According to HSE06, InGa4As3NSb in Cm (remark: doubtful: it includes the strain energy of another functional's geometry) has a formation energy of -0.3 eV/atom.
At the RPA@r²SCAN level, TiCr2Mn in F-43m shows a formation energy of -0.1 eV/atom.
At the HSE06 level, Nb2V3Al in R-3m shows a formation energy of -0.2 eV/atom.
According to BEEF-vdW, Pt4Pd6LiAg in I4/mmm has a formation energy of -0.1 eV/atom.
According to PBEsol, AlGa3N2As2 in P3m1 has a formation energy of -0.1 eV/atom.
According to HSE06, Li2SnGeTe4 in Fmm2 has a formation energy of -0.5 eV/atom.
At the r²SCAN level, NaRbBi2Se4 in C2 shows a formation energy of -0.8 eV/atom.
According to AM05, Mg3Zn3S2Se2Te2 in P1 (remark: doubtful: it includes the strain energy of another functional's geometry) has a formation energy of -0.8 eV/atom.
At the r²SCAN level, RbK2Cl3 in P-3m1 shows a formation energy of -2.2 eV/atom.
According to r²SCAN, Lu3ScZn2In2 in I4mm has a formation energy of -0.5 eV/atom.
According to r²SCAN, Au2GaSb in R3m has a formation energy of -0.1 eV/atom.
According to r²SCAN, ordered In0.5Ga0.5AsO4 in P-1 has a formation energy of -1.5 eV/atom.
At the r²SCAN+rVV10 level, ZnGeS2 in R3m shows a formation energy of -0.6 eV/atom.
According to HSE06, YZrInGa in F-43m (remark: doubtful: it includes the strain energy of another functional's geometry) has a formation energy of -0.4 eV/atom.
According to r²SCAN, TaRu3Si2 in P4/mmm has a formation energy of -0.6 eV/atom.
According to vdW-DF2, SrCuGe3 in I4mm has a formation energy of -0.3 eV/atom.